Task: estimate the DFT (PBEsol) result for the band of the symmetric Si-H stretch of SiH2 bonded to two Si (one mode per cell) at the reacting site after the step Si2H6(g) → Si2H5* + H* (at an adatom and the nearest rest atom (bare Si and bare Si)) on clean Si(111)-2×2 with adatoms (supercell cross-section 1.5 nm²) (remark: the product may have lower forms).
Answer: average length of the bonds undergoing the stretching vibration 1.505 Å

Task: estimate the DFT (PBEsol) result for the band of the antisymmetric Zr-Cl stretch of Cl bonded to Zr (one mode per cell) at the reacting site after the step Hf-O-H* + ZrCl4 → Hf-O-ZrCl3* + HCl (earlier: HfCl4 binds at O-H and loses Cl as HCl, then H2O replaces the grafted group's Cl with OH, releasing HCl (three times)) on α-cristobalite SiO2(101) with a single-silanol density of 4.9 nm⁻² (supercell cross-section 1.6 nm²) (remark: the product may have lower forms).
Answer: average length of the bonds undergoing the stretching vibration 2.340 Å